First-principles data

| Formula | Space group | Case | Theory | Remark | Result |
|---|---|---|---|---|---|
| the gas-phase dissociation SF2Cl → SFCl + F | - | - | B2GP-PLYP-D3(BJ)//ωB97X-D3(BJ) | not checked against measurements | bond dissociation energy at 0 K 2.08 eV |
| vitreous Ta2O5 | - | one Ar atom, at one cell's bottleneck, in a ring of 5 Ta and 5 O atoms, centred 1.9 Å from the nearest atom of the undisturbed glass, closest contact Ar to O 2.65 Å | PBE0-D3(BJ) on r²SCAN+rVV10 geometries | not checked against measurements; a learned potential made the glass | barrier to permeation (highest point of the easiest path through the glass, relative to the free gas) 1.67 eV; barrier to diffusion (highest point of the easiest path through the glass, relative to the lowest site) 1.63 eV |
| Ga,Sc-codoped polar orthorhombic (Pca2_1) Hf0.5Zr0.5O2 with Ga on 6.25% and Sc on 6.25% of the cation sites and compensating vacancies on 3.12% of the O sites | - | stress-free, one quasi-random Hf14Zr14Ga2Sc2O62 cell, single domain, axis 1 the long one and 3 along the polarization as counted from fluorite | HSE06 | not checked against measurements; the polar phase is strongly distorted; a more distorted form of the stress-free polar phase is lower | piezoelectric constant d33 -2.2 pm/V; piezoelectric constant d31 -4.6 pm/V; piezoelectric constant d32 -1.9 pm/V; piezoelectric constant d15 -4.1 pm/V; piezoelectric constant d24 6.8 pm/V; piezoelectric constant d33,f of a clamped film (along c) -3.92 pm/V |
| GaP (gallium(III) phosphide) | F-43m, no. 216 | thallium on a gallium site at an antiphase domain boundary lying on (110), after sliding sideways from the ideal structure, charge 0 | r²SCAN (VASP) | - | Bader charge of Tl (on the site nearest the fault plane) 0.3 e; shortest Tl-Ga distance (on the site nearest the fault plane) 2.528 Å; displacement of Tl off its site (on the site nearest the fault plane) 0.13 Å; Bader charge of Tl (far from the fault) 0.5 e; shortest Tl-P distance (far from the fault) 2.537 Å; displacement of Tl off its site (far from the fault) 0.00 Å |
| F-43m InAs with [Be_In] = 1.1×10²¹ cm⁻³ (6.25% of In sites) | - | periodic array of neutral dopants, at the undoped r2SCAN+rVV10 lattice | r2SCAN | the same calculation in HSE06 missed its lab check | change from spin-orbit coupling in the optical effective mass (undoped host with as many holes in rigid bands) 20 % |
| Os (osmium) | P6_3/mmc, no. 194 | zirconium on an osmium site at an I2-type (0001) stacking fault | PBEsol on r²SCAN geometries | not checked against measurements | segregation energy (on the site nearest the fault plane, negative if bound) -0.636 eV |
| gaseous TeOCl | - | name: chlorooxotellurium | CCSD(T)//ωB97X-D3(BJ) | a ground state's spin is unsure | adiabatic electron affinity 2.25 eV |
| CNH2* → CNH* + H* on Mo(110) | - | - | r²SCAN+rVV10//rev-vdW-DF2 | not checked against measurements | reaction energy (each species adsorbed separately) -0.77 eV |
| a free-standing (101) film of 4 cation layers cut from anatase (I41/amd) TiO2 | - | in-plane lattice relaxed, with areas as cut, bare | one-shot HSE06 on r²SCAN+rVV10 orbitals and geometries | not checked against measurements | surface energy (mean of both faces) 0.55 J/m² |
| zinc-blende GeSi | F-43m, no. 216 | La_Ge center, ordered model, charge -1, La relaxed off the site, like an interstitial beside a vacancy | r2SCAN | - | displacement of La from the lattice site 1.08 Å |
| vacancy-compensated Sr-doped Pca2₁ HfO2, Sr on 6.25% of cation sites and vacancies on 3.12% of O sites | - | (001) film at 0% biaxial strain, one quasi-random Hf30Sr2O62 cell, single domain, axis 1 the long one and 3 along the polarization as counted from fluorite | r²SCAN+rVV10 | not checked against measurements | piezoelectric constant d33,f of a clamped film (along its normal) -3.85 pm/V |
| zinc-blende aluminum arsenide | F-43m, no. 216 | Sn_As center, charge -1, no free-carrier scattering, 1e20 defects/cm³ | r²SCAN + T-matrix and Boltzmann transport | this method missed its lab check on dopants that give free carriers | mean phonon-defect scattering rate from the mass change alone (0.5 THz) 0.0055 ns⁻¹; mean phonon-defect scattering rate from the mass change alone (1 THz) 0.11 ns⁻¹; mean phonon-defect scattering rate from the mass change alone (1.5 THz) 0.80 ns⁻¹; mean phonon-defect scattering rate from the mass change alone (2 THz) 5.1 ns⁻¹; mean phonon-defect scattering rate from the mass change alone (3 THz) 24 ns⁻¹; mean phonon-defect scattering rate from the mass change alone (4 THz) 15 ns⁻¹ |